Calculated properties

We ran r2SCAN+rVV10 on the etch step (*O)2SiF2 + CH3F(g) → (*O)SiF3 + *OCH3 (CH3F breaking the Si-O back bond; once the site has reacted with 1 HF) on amorphous SiO2 surface with a coverage of 4.1 OH/nm² (at the Si that starts bonded to F at 1.57, F at 1.58, O at 1.60 and O at 1.61 Å, whose 1.61 Å bond breaks, 1.45 nm² cell) (remark: not checked against measurements; one patch of a glass that a learned potential made; one site of one small amorphous model; the surface is metastable, as it has a lower form) and found that its E_ads of the reactant (negative if bound) is -0.42 eV, its ΔE (separated reactants → product) is -0.49 eV and its energy change on forming the product from the separated reactants at the most favourable site identified is -0.65 eV. When the reaction Al(CH3)3(g) → Al(CH3)2* + CH3* (dissociative adsorption) at the two atoms of one dimer (bare Si and bare Si) on H-terminated Si(001)-2×1 (except at the reaction site) (2.36 nm² cell) is calculated with HSE06-D3(BJ)//r2SCAN+rVV10 with a ωB97M-V cluster correction (remark: not checked against measurements), the E_ads before reaction (negative = bound) is -0.84 eV and the product energy relative to the isolated reactants is -2.75 eV.